Simulation summary

According to MACE-MPA-0 (machine-learned potential), CuYP (I4₁md, tetragonal) (remark: without LO-TO splitting) has an ω_max(Γ) of 318 cm⁻¹.